Simulation summary

Formula, Symmetry, Case, Functional, Remark, Result
interstitial O in amorphous In-Ga-Zn-O with an In:Ga:Zn atomic ratio of 3:1:2, -, "site forming a peroxide O–O dimer in charge state 0, first O bound to In (2.15, 2.17 Å), second to Zn (2.00 Å) and In (2.26 Å), Fermi energy at the conduction band edge, with respect to ½O2", DFT-HSE06, "a learned potential made the glass; not checked against measurements, and a related check on crystals missed; one site in one model", formation energy at charge 0 1.21 eV; formation energy at charge -2 -0.52 eV
gas-phase dissociation MoCl5(NHMe2)⁻ → MoCl4(NHMe2) + Cl⁻, -, -, ωB97M-V//ωB97X-D3(BJ), not checked against measurements; far from the other functionals, energy change on dissociation at 0 K 2.14 eV
anatase TiO2 with 1 Zn for Ti and 1 interstitial Zn in 8 formula units, -, "lowest arrangement found, stress-free, space group P1, the ideal anatase cell's axes a ≤ b, single domain at 0 K and fixed strain", DFT-PBEsol, "the same calculation in r2SCAN+rVV10 missed its lab check; the cell is polar, so this may be a frozen ferroelectric's response", orientationally averaged static dielectric constant 45.4; static ε_r (E ∥ a) 49.3; static dielectric tensor component ε_bb 52.0; ε_c(0) 35.0
gaseous Co(OMe), -, name: methoxocobalt, ωB97X-D3(BJ), a ground state's spin is unsure, Hirshfeld charge of the cobalt atom 0.30 e; q_Hirshfeld(OMe) -0.30 e; Hirshfeld ρ_s(Co) 1.89; Hirshfeld α − β electron population of the CH3O fragment 0.11
amorphous In-Ga-Zn-O (In:Ga:Zn = 3:1:1), -, "O atom (bonded to 1 In and 2 Ga; to 1 In, 1 Ga and 1 Zn without the defect; 2.66 Å from the defect) at an O vacancy holding two H (charge 0; as two H on metals; the missing O was bonded to 2 In and 2 Zn; nearest metals Zn at 1.9 Å, In at 2.2 Å, Zn at 2.5 Å, In at 2.5 Å and Zn at 3.0 Å)", HSE06 on r²SCAN geometries, such values missed their lab check; a learned potential made the glass, ¹⁷O QCC (C_Q) 5.80 MHz
Si2 Ta1, "P6222, no. 180", diffusion of interstitial Mo, DFT-r2SCAN, not checked against measurements, "activation energy for migration in three dimensions 1.11 eV; formation energy of the highest transition state for Mo migration, referenced to bulk Mo 6.25 eV"
a-InGaZnO4 at a low density of 5.24 g/cm³, -, "H atom (of a hydroxyl; nearest O at 0.972 and 2.24 Å; its O has Ga at 1.88 Å (which has 4 O), Zn at 2.17 Å (4 O)) at interstitial H (charge +1; as a hydroxyl; nearest metals Ga at 2.4 Å, Zn at 2.7 Å, Zn at 2.9 Å, Zn at 2.9 Å and Ga at 3.1 Å)", DFT-r2SCAN, "such values missed their lab check, which had only other elements; a learned potential made the glass", NQCC C_Q for ²H 0.279 MHz; asymmetry parameter η of the electric field gradient tensor 0.07
the gas-phase reaction Y(SiH3)Cl2 → YCl2 + SiH3, -, -, CCSD(T)//PBE0-D3(BJ), not checked against measurements, enthalpy of bond dissociation at 298 K 240.1 kJ mol⁻¹
amorphous In-Ga-Zn-O (In:Ga:Zn = 1:3:2), -, "O atom (bonded to 2 In and 1 Ga; 2.84 Å from the defect) at interstitial H (charge -1; as a hydroxyl; nearest metals Ga at 2.4 Å, Ga at 2.5 Å, Ga at 2.5 Å, Ga at 2.7 Å and In at 3.3 Å)", DFT-r2SCAN, "such values missed their lab check; a learned potential made the glass; it may ionize in a larger cell; metals trap two of the electrons, and in HSE06 such forms are almost never as stable as charge +1", ¹⁷O QCC (C_Q) 3.93 MHz; asymmetry parameter η of the electric field gradient tensor 0.20
monoclinic HfO2, "P21/c, no. 14", Ni_i, DD-RSH-CAM, a lower state may be missing; a further charge may be stable; the carriers may be the host's own; a charge may not be stable; this method missed its lab check, most positive stable charge state 4 e
D022 NbPd3, I4/mmm, r2SCAN structure, r²SCAN + spin-orbit coupling, -, ⟨v_F⟩ 5.57 ×10⁵ m/s
reaction SiH4* + Br* → SiH3* + HBr* on Si-terminated C54-TiSi2(111) precovered with 8.8 Br per nm², -, 1.36 nm² surface supercell, r²SCAN+rVV10//rev-vdW-DF2, not checked against measurements; the surface itself rearranges; the layer rearranges into a lower form than its reference; an adsorbed state may be short-lived; the layer has a lower arrangement that the search missed; the search may have missed a lower arrangement of the layer; may include a further rebuilding of the surface; the layer is metastable, Δ_rE for separately adsorbed species 1.50 eV
the reaction AlClI* → AlCl* + I* on Al-terminated θ-CuAl2(001), -, -, rev-vdW-DF2, this method missed its lab check; the saddle has no imaginary mode on a rigid slab, activation barrier relative to the adsorbed reactant 0.32 eV
N_O in amorphous Ga-Zn oxide (Ga:Zn = 1:2), -, "charge +1, as N bonded to an O, with O bonded to Ga at 1.93 Å, Zn at 2.00 Å, Zn at 2.34 Å, and N bonded to Zn at 1.92 Å, Zn at 1.95 Å, Zn at 1.97 Å", DFT-r2SCAN, a learned potential made the glass, "bond length d(O-N) 1.557 Å; ω_max of the defect (harmonic, host fixed) 749 cm-1; net Bader charge of that oxygen atom -0.93 e; net Bader charge of that nitrogen atom -0.87 e"
GaN (P63mc) with Se on 1.39% of the N sites (6.1×10²⁰ cm⁻³), -, "periodic array of neutral dopants, at the undoped r2SCAN lattice, no spin-orbit coupling", DFT-r2SCAN, not checked against measurements, n/N_D 1
aqueous [SbF4(H2O)]⁻ ion, -, "square pyramidal, singlet", ωB97M-V/SMD//B3LYP-D4 with 12 explicit outer waters, -, intrinsic atomic orbital charge summed over the explicit outer waters -0.27 e